Simulation summary

| Compound | Space group | Case | Theory | Calculated minimum direct band gap [eV] | measured |
|---|---|---|---|---|---|
| MgZn₅O₆ | P3m1 | - | HSEsol | 2.666 | - |
| tetragonal ruthenium sesquisilicide | - | +1.5% (001) biaxial strain | HSE06@PBE | 0.688 | unstrained Ru2Si3 (tetragonal (high-temperature), P-4c2): band gap 0.44 eV (high-temperature phase, from resistivity, resistivity vs temperature) |